Compound  Symmetry  Theory  Result
HgK2Rb2As2  R-3m  r²SCAN+rVV10  density of states effective mass for electrons 0.28 mₑ; effective density of states at the conduction band edge at 300 K 3.8e+18 per cm³; energy separation between the two lowest conduction bands 1.73 eV; effective mass of holes 2.5 mₑ; mh* (DOS) 5.7 mₑ; effective density of states for holes at T = 300 K 3.4e+20 per cm³
SnGe3O8  Immm  r²SCAN  mean Sn Bader volume 9.3 Å^3; mean Ge Bader volume 6.2 Å^3; mean O Bader volume 11.5 Å^3
CuPt2Mg3La3  P-62m  r²SCAN  mean La Bader volume 23.8 Å^3; mean Mg Bader volume 9.5 Å^3; mean Pt Bader volume 36.5 Å^3; mean Cu Bader volume 39.7 Å^3
Pu6P5Cl  C2/m  r²SCAN  absolute local spin moment on Pu including SOC 4.52 μB; total spin moment M_spin with spin–orbit coupling (SOC) 0.20 μB per formula unit
Cr4WHf  F-43m  r²SCAN  Fermi-level density of states g(EF) in the presence of SOC 0.82 per eV per atom; E_coh with spin-orbit coupling 4.42 eV atom⁻¹
MgCa2Se3  Immm  r²SCAN  calculated min. direct gap 3.21 eV
Hf2MnK2Se6  C2/m  r²SCAN+rVV10 shifted to the HSE06 gap  n(589 nm, E ⊥ ab) 2.46; index of refraction for a-polarized light (589 nm) 3.03; refractive index along the b axis at 589 nm 3.08
MnCaSrSe3  Cmcm  r²SCAN+rVV10  first-order pressure coefficient of the electronic gap -70.9 meV/GPa; calculated change in band gap per unit volumetric strain 2.58 eV; calculated V(∂Eg^dir/∂V) 1.37 eV; logarithmic volume derivative of the magnetic moment 0.07; bulk modulus 36.4 GPa